Simulation summary

[HSE06-D3(BJ) on r²SCAN+rVV10 geometries] monolayer SnS2 on a polar monolayer of α-In2Se3-type Al2Se3, 1×1 on 1×1 cells, the polar layer strained to fit, the polar layer's dipole away from SnS2, which lies on its sixfold side (remark: not checked against measurements): electrostatic potential step (vacuum above minus below) = -2.070 V
[r²SCAN+rVV10] α-In2Se3-type monolayer of Ga2Se2Te (Se-Ga-Se-Ga-Te from the bottom), top-tetrahedral reversed form strained to the lattice of the bottom-tetrahedral polar form (remark: not checked against measurements): electrostatic potential step (vacuum above minus below) = 1.474 V
[rev-vdW-DF2] polar α-In2Se3-type monolayer Al2Se3 covered with a monolayer of ZrSe2, (1×1)/(1×1) cell, lattice mismatch taken up by the polar layer, its dipole and fourfold-coordinated side facing ZrSe2 (remark: not checked against measurements; rough, as the gap is nearly or fully closed): electrostatic potential step (vacuum above minus below) = 1.279 V